Calculated properties

Formula, Case, Theory, Remark, Result
"SiOCH, modeled as methylated amorphous SiO2 with 2.8 Si-CH3 and 1.4 OH per nm²", "reaction Ru(tmm)(CO)3 → Ru(tmm)(CO)2* + CO (Ru(tmm)(CO)3 = tricarbonyl(trimethylenemethane)ruthenium) at a full inhibitor layer of (dimethylamino)dimethyl(3,3,3-trifluoropropyl)silane (bound by SiMe2(C2H4CF3)(NMe2) + H* → SiC5H10F3* + C2H7N; 0.7 per nm²), 1.45 nm² cell", rev-vdW-DF2//r²SCAN+rVV10, not checked against measurements; one patch of a glass that a learned potential made; the slab may have a lower form, "apparent barrier (transition state vs. separated reactants) 1.45 eV; activation energy from the adsorbed state 1.98 eV; change in transition-state energy on inhibition, inhibited minus uninhibited, most favourable site on each surface 0.24 eV; reaction energy to the adsorbed products, relative to the separated reactants 1.45 eV; overall reaction energy, separated reactants to separated products 1.55 eV"
bare (0001) face of ruthenium, "reaction [C2H3O2]* + HfCp(NMe2)3 → NMe2* + [C2H3O2]Hf(C5H5)(NMe2)2* (HfCp(NMe2)3 = (cyclopentadienyl)tris(dimethylamido)hafnium) at a full inhibitor layer of acetic acid (bound by AcOH → C2H3O2* + ½ H2; 7.6 per nm²), less one molecule per cell,, 1.57 nm² cell", optB88-vdW//r²SCAN+rVV10, "not checked against measurements; from a constrained structure, not a true saddle", apparent barrier (transition state vs. separated reactants) 3.28 eV; activation energy from the adsorbed state 4.10 eV
amorphous Si3N4 with 4.3 NH2 and 4.3 NH per nm², "reaction N-H* + MoO2(acac)2 → N-MoO2(acac)* + Hacac (MoO2(acac)2 = bis(acetylacetonato)dioxomolybdenum) at a full inhibitor layer of acetylacetone (enol) (bound by Hacac + NH2* → C5H7O2* + NH3; 3.4 per nm²), less one molecule per cell,, 1.16 nm² cell", HSE06-D3(BJ)//r²SCAN+rVV10, not checked against measurements; its edge-sharing tetrahedra may be unusually reactive; one patch of a glass that a learned potential made; the slab has a lower form, "apparent barrier (transition state vs. separated reactants) 1.14 eV; change in transition-state energy on inhibition, inhibited minus uninhibited, most favourable site on each surface 1.84 eV; reaction energy to the adsorbed products, relative to the separated reactants 0.10 eV; overall reaction energy, separated reactants to separated products 0.24 eV"
a-SiCN:H with 39 at.% H (modeled as Si36N22C28H54), "reaction Si-CH3 + HCl → Si-Cl + CH4 of one molecule with one Si-CH3 bond, at one 1.87 Å bond picked as typical, with the attacked Si bonded to 4 C, and the leaving C to 3 H and 1 Si at angles of 111°, 111° and 112° to the bond", rev-vdW-DF2 on r²SCAN+rVV10 geometries, "barely checked against measurements; the glass is a bond-switching model; probably about 0.2 eV too low, to judge by coupled cluster on molecules; a higher saddle may lie on the way", barrier height ΔE‡ relative to the infinitely separated molecule and glass 1.40 eV; ΔE‡ relative to the molecule's lowest minimum beside the bond 2.00 eV
bare Mo(110), "reaction SiH3(NiPr2) → SiH2(NiPr2)* + H* (SiH3(NiPr2) = (diisopropylamino)silane) at a full inhibitor layer of butanethiol (bound by BuSH → C4H9S* + ½ H2; 5.9 per nm²), 1.54 nm² cell", rev-vdW-DF2//r²SCAN+rVV10, "not checked against measurements; the inhibitors move aside, over an unknown barrier; the top may be a constrained point on the way into the layer", apparent barrier (transition state vs. separated reactants) 3.31 eV
amorphous HfO2 with 6.7×10¹⁴ OH/cm², "reaction O-H* + Hf(NEtMe)4 → O-Hf(NEtMe)3* + HNEtMe (Hf(NEtMe)4 = tetrakis(ethylmethylamido)hafnium) at a full inhibitor layer of bis(dimethylamino)dimethylsilane (bound by SiMe2(NMe2)2 + H* → SiC4H12N* + C2H7N; 1.7 per nm²), less one molecule per cell,, 1.19 nm² cell", ωB97M-V//r²SCAN+rVV10, not checked against measurements; one patch of a glass that a learned potential made; other bonds change too, "apparent barrier (transition state vs. separated reactants) -1.56 eV; change in transition-state energy on inhibition, inhibited minus uninhibited, most favourable site on each surface 0.69 eV; reaction energy to the adsorbed products, relative to the separated reactants -1.62 eV; overall reaction energy, separated reactants to separated products -2.59 eV"
wurtzite CoO(0001) with 5.7 bridging OH per nm² (a model of cobalt's native oxide), "reaction [C2H3O2]* + MoO2Cl2 → Cl* + [C2H3O2]MoO2Cl* at a full inhibitor layer of acetic acid (bound by AcOH + OH* → C2H3O2* + H2O; 5.7 per nm²), 1.40 nm² cell", optB88-vdW//r²SCAN+rVV10, "not checked against measurements; from a constrained structure, not a true saddle; this method nearly closes the oxide's gap", apparent barrier (transition state vs. separated reactants) -0.56 eV
bare (110) face of tungsten, "reaction [C4H10O3P]* + MoCl5 → Cl* + [C4H10O3P]MoCl4* at a full inhibitor layer of butylphosphonic acid (bound by BuPO3H2 → PC4H10O3* + ½ H2; 5.4 per nm²), less one molecule per cell,, 1.48 nm² cell", rev-vdW-DF2//r²SCAN+rVV10, not checked against measurements; the reference layer relaxed to a lower form; the top may be a constrained point on the way into the layer, apparent barrier (transition state vs. separated reactants) -1.57 eV
amorphous InGaZnO4 with 6.9×10¹⁴ OH/cm², "reaction O-H* + Hf(NMe2)4 → O-Hf(NMe2)3* + HNMe2 (Hf(NMe2)4 = tetrakis(dimethylamido)hafnium) at a full inhibitor layer of (dimethylamino)trimethylsilane (bound by SiMe3(NMe2) + H* → SiC3H9* + C2H7N; 3.4 per nm²), 1.16 nm² cell", HSE06-D3(BJ)//r²SCAN+rVV10, "not checked against measurements; a surface atom is drawn up, over an unknown barrier; an unconfirmed saddle; one patch of a glass that a learned potential made; the slab has a lower form", "apparent barrier (transition state vs. separated reactants) 2.01 eV; activation energy from the adsorbed state 2.69 eV; change in transition-state energy on inhibition, inhibited minus uninhibited, most favourable site on each surface 3.98 eV"
bare amorphous Al2O3, "reaction MoO2Cl2 → MoO2Cl* + Cl* at a full inhibitor layer of (dimethylamino)trimethylsilane (bound by SiMe3(NMe2) → SiC4H12N* + CH3*; 0.9 per nm²), 1.11 nm² cell", r²SCAN+rVV10, not checked against measurements; one patch of a glass that a learned potential made, "apparent barrier (transition state vs. separated reactants) -0.49 eV; activation energy from the adsorbed state 1.28 eV; reaction energy to the adsorbed products, relative to the separated reactants -1.30 eV"
phosphosilicate glass with one P to eight Si (modelled as Si32P4O74), "reaction Si-O + HBr → Si-Br + H-O of one molecule with one Si-O bond, at one 1.63 Å bond picked for a low transition state, with the attacked Si bonded to 4 O, and the leaving O to 2 Si at an angle of 126° to the bond", r²SCAN on r²SCAN+rVV10 geometries, "barely checked against measurements; the glass is a bond-switching model; probably about 0.2 eV too low, to judge by coupled cluster on molecules; the attacked bond doesn't fully break", barrier height ΔE‡ relative to the infinitely separated molecule and glass 1.01 eV; ΔE‡ relative to the molecule's lowest minimum beside the bond 1.07 eV
amorphous TiO2 with 4.1×10¹⁴ OH/cm², "reaction O-H* + MoCl5 → O-MoCl4* + HCl at a full inhibitor layer of butylphosphonic acid (bound by BuPO3H2 + OH* → PC4H10O3* + H2O; 3.4 per nm²), less one molecule per cell,, 1.46 nm² cell", rev-vdW-DF2//r²SCAN+rVV10, "not checked against measurements; from a constrained structure, not a true saddle; one patch of a glass that a learned potential made; the reference layer relaxed to a lower form", "apparent barrier (transition state vs. separated reactants) 0.76 eV; activation energy from the adsorbed state 1.84 eV; change in transition-state energy on inhibition, inhibited minus uninhibited, most favourable site on each surface 1.47 eV"
a-Al2SiO5, "reaction Al-O + HF → Al-F + H-O of one molecule with one Al-O bond, at one 1.75 Å bond picked as typical, with the attacked Al bonded to 4 O, and the leaving O to 3 Al at angles of 93° and 146° to the bond", PBE0-D3(BJ) on r²SCAN+rVV10 geometries, "barely checked against measurements; a learned potential made the glass; other bonds change too; probably about 0.2 eV too low, to judge by coupled cluster on molecules; the search is unsure in glasses with a metal; a higher saddle may lie on the way", barrier height ΔE‡ relative to the infinitely separated molecule and glass 0.86 eV; ΔE‡ relative to the molecule's lowest minimum beside the bond 1.39 eV
clean TiN(100), "reaction ethanedithiol → C2H5S2* + H* (by S-H scission, on the surface's metal atoms; ethanedithiol = 1,2-ethanedithiol), 1.16 nm² cell", r²SCAN+rVV10, this method missed its lab check on barriers; a structure isn't fully relaxed, apparent barrier (transition state vs. separated reactants) -0.66 eV
a-SiCN:H with 21 at.% H (modeled as Si46N32C26H28), "reaction Si-C + HF → Si-F + H-C of one molecule with one Si-C bond, at one 2.03 Å bond picked for a low transition state, with the attacked Si bonded to 2 N and 2 C, and the leaving C to 4 Si at angles of 112°, 121° and 131° to the bond", r²SCAN on r²SCAN+rVV10 geometries, "barely checked against measurements; the glass is a bond-switching model; this glass's gap and easiest reactions may be those of defects; probably about 0.2 eV too low, to judge by coupled cluster on molecules", barrier height ΔE‡ relative to the infinitely separated molecule and glass 0.34 eV; ΔE‡ relative to the molecule's lowest minimum beside the bond 0.29 eV
bare (111) face of copper, "reaction [C6H5S]* + Ru(tmm)(CO)3 → [C6H5S]Ru(tmm)(CO)2* + CO (Ru(tmm)(CO)3 = tricarbonyl(trimethylenemethane)ruthenium) at a full inhibitor layer of benzenethiol (bound by PhSH → C6H5S* + ½ H2; 5.4 per nm²), less one molecule per cell,, 1.48 nm² cell", rev-vdW-DF2//r²SCAN+rVV10, "not checked against measurements; a lower path may exist; from a constrained structure, not a true saddle", apparent barrier (transition state vs. separated reactants) 4.42 eV; activation energy from the adsorbed state 4.78 eV
mono-Cl-terminated Si(100)-(2×1) (one Cl bonded to each dimer atom), "etch step (*Si)SiCl3 + Cl(g) → *Si• + SiCl4(g) (Cl• breaking the last Si-Si back bond; once the site has reacted with 2 Cl2; Ge in place of one of the site's Si neighbours), 1.18 nm² cell", HSE06-D3(BJ)//r²SCAN+rVV10 with a CCSD(T) cluster correction, this method missed its lab check on barriers; a lower path may exist; includes the strain of a crowded layer; semilocal DFT tends to lower or remove radicals' barriers; without the halogen atom's spin-orbit coupling, energy of the transition state relative to the isolated reactants 0.51 eV
(0001) facet of wurtzite-type ZnO bearing 5.6 bridging hydroxyl (OH) groups per square nanometer, "reaction SiMe3(NMe2) → SiMe3* + NMe2* (SiMe3(NMe2) = (dimethylamino)trimethylsilane), 1.08 nm² cell", r²SCAN+rVV10, this method missed its lab check on barriers; the polar slab has an unscreened field; the saddle may be that of another motion, apparent barrier (transition state vs. separated reactants) -0.38 eV